Simulation summary

| Crystal | Space group | Functional | Calculated energy gap [eV] |
|---|---|---|---|
| F6RhSr | P-1, #2 | r²SCAN | 0.49 |